DFT results

[HISS] near-interface C_O with added F in a-SiO2/a-InGaZnO4 (model 2), depth in a-InGaZnO4 = 2.0 Å, relative to interface 1 (remark: one site in one model; the glass itself may hold the carrier; includes a wider rearrangement of the stack; the same calculation in HSE06 missed its lab check): transition level above valence band of amorphous InGaZnO4 (+3/+1) = 3.28 eV
[HISS] V_O–2H complex near the interface of a-Al2O3 on a-InGaZnO4, depth in a-InGaZnO4 = 0.7 Å, relative to interface 2 (remark: one site in one model; a metastable level in HSE06; the same calculation in HSE06 missed its lab check): transition level above valence band of amorphous InGaZnO4 (+1/0) = 1.85 eV